{"formula": "MoO2 (molybdenum dioxide)", "case": "(100)-oriented film, about 9 Å thick, with S for the outermost O", "xc": "LDA", "calculated band gap [eV]": 0.00}
{"formula": "Ni2GeSi", "case": "(001)-oriented film, about 12 Å thick (on the ordered crystal's own axes), with Ti for the outermost Ge", "xc": "PBE", "calculated band gap [eV]": 0.00}
{"formula": "MgMn2Ir", "sg": "Ama2", "case": "(100) facet, 4.5 Å film", "xc": "PBE", "remark": "not the ground state", "calculated band gap [eV]": 0.00}
{"formula": "InGaSe2", "sg": "P6_3mc", "case": "two-dimensional (2D) nanosheet, 2 layers", "xc": "HSE06@PBE", "calculated band gap [eV]": 1.72}
{"formula": "Ti2CN", "sg": "R-3m", "case": "(11-20) facet, 8.9 Å film", "xc": "LDA", "calculated band gap [eV]": 0.00}
{"formula": "GeSiN2O", "sg": "Cc", "xc": "HSE06@PBE", "calculated band gap [eV]": 5.50}
{"formula": "Mo3SSe5", "sg": "Cm", "case": "two-dimensional (2D) nanosheet, 2 layers", "xc": "PBE+D3(BJ)", "calculated band gap [eV]": 1.08}
{"formula": "Na6ZnGe2", "sg": "C2/m", "case": "(010) facet, 10.4 Å film", "xc": "r²SCAN+D3(BJ)", "calculated band gap [eV]": 0.00}
{"formula": "fcc copper", "case": "(001) facet, 10.9 Å film", "expt.": "bulk Cu (Fm-3m): band gap = 0 eV (a metal, no gap)", "xc": "PBEsol+D3(BJ)", "calculated band gap [eV]": 0.00}
{"formula": "GeSb2Se2Te2", "sg": "R3m", "xc": "HSE06", "calculated band gap [eV]": 0.49}
{"formula": "ThCo2", "sg": "P6/mmm", "xc": "PBEsol", "calculated band gap [eV]": 0.00}
{"formula": "CaAl2Si2", "sg": "P-3m1", "expt.": "band gap = 0 eV (CaAl2Si2 type, a metal, no gap)", "xc": "LDA", "calculated band gap [eV]": 0.00}